Simulation summary

At the DFT-LDA level, C<sub>10</sub>H<sub>2</sub>F<sub>4</sub>O<sub>2</sub>Te (P-1) (remark: doubtful: it includes the strain energy of another functional's geometry) shows a formation energy from the elements of -0.4 eV/atom.
According to Hartree-Fock, ScVO<sub>3</sub> (Pnma) (ε_[010] = +0.5%, uniaxial) has a computed energy gap of 14.7 eV.
According to PET-MAD-S 1.6 (machine-learned potential), Zr<sub>2</sub>Al<sub>3</sub> (Fdd2) (-1% equibiaxial strain in (001)) has an atomic volume of 18 Å³ per atom.
According to rev-vdW-DF2, ScPt<sub>2</sub>Ni (I4/mmm) has a net magnetic moment μ of 0.1 μ_B/atom.
At the PET-OMat-S (machine-learned potential) level, Mg3Y4Ga (P4/mmm) (remark: without LO-TO splitting) shows a highest-frequency Γ mode without LO–TO splitting of 222 cm-1.
According to SevenNet-0 (machine-learned potential), ordered Cd<sub>0.5</sub>Mg<sub>0.5</sub>Se (P3m1) has a formation energy from the elements of -0.9 eV/atom.
According to DFT (PBEsol), Mn<sub>2</sub>Ga<sub>2</sub>Si (P-3m1) has an electronic DOS in a window of about ±0.2 eV centered on the Fermi energy of 0.623 states/eV per atom, a spin polarization near E<sub>F</sub> of 31.09 %, a polycrystalline shear modulus in the Voigt-Reuss-Hill approximation of 63.56 GPa, an aggregate Young's modulus Y (VRH) of 164.8 GPa, a stiffness matrix element C11 of 228.1 GPa and a stiffness matrix element C12 of 131.8 GPa.
According to vdW-DF, rock-salt ZrN (Fm-3m) has a formation energy from the elements of -2.0 eV/atom. Experimentally, it has a formation enthalpy of -87 kcal/mol (298 K).
At the r2SCAN meta-GGA level, LaRu<sub>2</sub>FeO<sub>6</sub> (R3) (under biaxial strain of +2.4% in the (0001) plane, other dimensions fixed) shows a computed energy gap of 0.0 eV.
At the HSE06 hybrid DFT level, SrCu2SiSe4 (I222) shows a computed lowest direct band-gap energy E<sub>dir</sub> of 1.323 eV and a median energy of optical transitions of 6.130 eV.
According to evGW@r2SCAN, Sc<sub>2</sub>H<sub>2</sub>FBr<sub>3</sub> (P3m1) (+2.25% shear, axes [11-20] and [0001]) has a computed energy gap of 5.8 eV.
At the r2SCAN meta-GGA level, La5Ag4Al (P4/mmm) shows an electronic DOS in a window of about ±0.2 eV centered on the Fermi energy of 0.822 states/eV per atom.
According to r2SCAN meta-GGA, ordered HgGe<sub>0.5</sub>Si<sub>0.5</sub>As<sub>2</sub> (P1) (remark: doubtful: it includes the strain energy of another functional's geometry) has an E − E(I-4 ordering) of 85.95 meV atom⁻¹.
According to r2SCAN meta-GGA, BaBF<sub>5</sub> (Pmn2<sub>1</sub>) (+0.5% equibiaxial strain in (001)) has an atomic volume of 14 Å³ per atom.
At the HSE06 hybrid DFT level, Gd<sub>2</sub>AgZn (P4/mmm) (-1% equibiaxial strain in (001)) shows an electronic DOS in a window of about ±0.2 eV centered on the Fermi energy of 0.554 states/eV per atom, a spin polarization near E<sub>F</sub> of 13.89 %, a largest on-site spin moment of 7.347 μB, a strain energy of 1.418 meV atom⁻¹ and an average in-plane normal stress (+ tensile, − compressive) of -0.913 GPa.
At the r2SCAN meta-GGA level, HfZr<sub>2</sub>Pt<sub>4</sub>Bi<sub>4</sub> (Aem2) shows a formation energy from the elements of -0.8 eV/atom.